DFT results

| formula | space group | case | method | remark | highest Γ-point phonon frequency [cm-1] |
|---|---|---|---|---|---|
| Na₂PS₄Sc | P2/m, #10 | - | r²SCAN | without LO-TO splitting | 366 |
| K2AgI2Br | Immm | on the lattice of K2NaI2Br | GGA-PBEsol | without LO-TO splitting | 125 |